crystal; space group; case; theory; remark; result
tetragonal V2MnFe intermetallic; P4/mmm, tetragonal; -; LDA; -; "density of states N(E) averaged over approximately EF ± 0.2 eV 0.975 states/eV per atom; average Fermi velocity 2.425 10⁵ m/s; spin polarization ratio near the Fermi energy 34.58 %; highest spin moment of any atom 0.422 μB"
hcp Fe (11-20) surface; P6_3/mmc, hexagonal; 7.3 Å thick film; PBE; doubtful; density of states N(E) averaged over approximately EF ± 0.2 eV 2.175 states/eV per atom
monoclinic ordered HfS0.5SeTe0.5; Pm, monoclinic; -; LDA; -; density of states N(E) averaged over approximately EF ± 0.2 eV 0.103 states/eV per atom
CsCl-type LiHg (110) surface; -; 6.9 Å thick film; LDA; -; density of states N(E) averaged over approximately EF ± 0.2 eV 0.334 states/eV per atom
orthorhombic PbSi2Ge3 (010) surface; Imm2, orthorhombic; 6.1 Å thick film; PBEsol; -; density of states N(E) averaged over approximately EF ± 0.2 eV 0.289 states/eV per atom
TaMo4 intermetallic; -; (0001)-oriented film, slab thickness ca. 14 Å, Miller indices {111} in the underlying cubic lattice, Nb substitution at the outermost Mo positions; PBEsol; -; density of states N(E) averaged over approximately EF ± 0.2 eV 0.650 states/eV per atom
tetragonal VFe2Co intermetallic; P4/mmm, tetragonal; -; PBEsol; doubtful; "density of states N(E) averaged over approximately EF ± 0.2 eV 1.012 states/eV per atom; average Fermi velocity 2.184 10⁵ m/s; spin polarization ratio near the Fermi energy -63.22 %; Voigt–Reuss–Hill shear modulus 91.71 GPa; Young's modulus (Voigt–Reuss–Hill average) 240.6 GPa; elastic modulus C11 281.4 GPa"
TaC (tantalum carbide); -; (001)-oriented film, thickness of about 11 Å, with substitution of the outermost Ta by V; optB88-vdW; -; density of states N(E) averaged over approximately EF ± 0.2 eV 0.468 states/eV per atom
fluorite-type AuAl2 (110) surface; -; 6.4 Å thick film; PBE; doubtful; density of states N(E) averaged over approximately EF ± 0.2 eV 0.409 states/eV per atom
trigonal CaAl2Ge2 (calcium aluminum germanide); P-3m1, trigonal; (11-20) facet, 6.3 Å thick film; revPBE+D3(BJ); -; density of states N(E) averaged over approximately EF ± 0.2 eV 0.264 states/eV per atom
orthorhombic AgCuAl2 intermetallic; Imm2, orthorhombic; (100) facet, 5.8 Å thick film; r2SCAN; -; density of states N(E) averaged over approximately EF ± 0.2 eV 0.272 states/eV per atom
CoNiSi4; R-3m; (10-10) surface, 4.4 Å film; r2SCAN; -; density of states N(E) averaged over approximately EF ± 0.2 eV 0.393 states/eV per atom
GeSb; Fm-3m; (001) surface, 5.7 Å film; optB88-vdW; -; density of states N(E) averaged over approximately EF ± 0.2 eV 0.370 states/eV per atom
B2 NiMn (110) surface; -; 6.1 Å thick film; PBEsol; -; "density of states N(E) averaged over approximately EF ± 0.2 eV 0.784 states/eV per atom; spin polarization ratio near the Fermi energy -14.05 %; highest spin moment of any atom 3.671 μB"
orthorhombic TiNiSi2 (titanium nickel silicide); Pmn2_1, orthorhombic; -; PBEsol; -; density of states N(E) averaged over approximately EF ± 0.2 eV 0.360 states/eV per atom
B20 RhGe (001) surface; P2_13, cubic; 9.7 Å thick film; PBEsol; -; density of states N(E) averaged over approximately EF ± 0.2 eV 0.547 states/eV per atom
tetragonal TaZrCu intermetallic; I4mm, tetragonal; -; PBEsol; -; density of states N(E) averaged over approximately EF ± 0.2 eV 0.939 states/eV per atom
orthorhombic Ta2TiC3 (tantalum titanium carbide); Immm, orthorhombic; -; r2SCAN; -; density of states N(E) averaged over approximately EF ± 0.2 eV 0.294 states/eV per atom
V2CO; R-3m; (11-20) surface, 7.3 Å film; PBE; -; density of states N(E) averaged over approximately EF ± 0.2 eV 0.840 states/eV per atom
hexagonal Ru3Ga intermetallic; P6_3/mmc, hexagonal; (0001) facet, 6.5 Å thick film; optB88-vdW; -; density of states N(E) averaged over approximately EF ± 0.2 eV 1.264 states/eV per atom
Bi3Se4; R-3m; sheet, 1 layer; r2SCAN; -; density of states N(E) averaged over approximately EF ± 0.2 eV 0.347 states/eV per atom
BeFeNiSi (beryllium iron nickel silicide); -; (110)-oriented film, thickness of about 8 Å, with substitution of the outermost Be by Zn; PBEsol; -; "density of states N(E) averaged over approximately EF ± 0.2 eV 0.606 states/eV per atom; spin polarization ratio near the Fermi energy -24.68 %"
Nb4CN2; I4/mmm; (100) surface, 6.6 Å film; r2SCAN; -; density of states N(E) averaged over approximately EF ± 0.2 eV 0.542 states/eV per atom
MoIr; R-3m; (10-10) surface, 5.5 Å film; r2SCAN+rVV10; -; density of states N(E) averaged over approximately EF ± 0.2 eV 1.033 states/eV per atom
rock-salt NbC (001) surface; -; 4.5 Å thick film; r2SCAN; -; density of states N(E) averaged over approximately EF ± 0.2 eV 0.338 states/eV per atom
orthorhombic ordered Hf0.5Zr0.5N; Pmmn, orthorhombic; -; PBE; -; density of states N(E) averaged over approximately EF ± 0.2 eV 0.262 states/eV per atom
cubic LaB6 (lanthanum boride); Pm-3m, cubic; (110) facet, 5.8 Å thick film; PBEsol; -; density of states N(E) averaged over approximately EF ± 0.2 eV 0.462 states/eV per atom
face-centered cubic Pd (111) surface; -; 9.1 Å thick film; PBE; -; density of states N(E) averaged over approximately EF ± 0.2 eV 2.331 states/eV per atom
orthorhombic Ru3Pt intermetallic; Imm2, orthorhombic; (100) facet, 8.1 Å thick film; PBEsol; -; density of states N(E) averaged over approximately EF ± 0.2 eV 1.488 states/eV per atom
InBi; F-43m; -; PBE; doubtful; density of states N(E) averaged over approximately EF ± 0.2 eV 0.118 states/eV per atom
ScNbSi4; Amm2; (010) surface, 3.6 Å film; LDA; -; density of states N(E) averaged over approximately EF ± 0.2 eV 0.563 states/eV per atom
IrTe2 (iridium telluride); -; (100)-oriented film, ca. 10 Å thick; PBEsol; -; density of states N(E) averaged over approximately EF ± 0.2 eV 0.520 states/eV per atom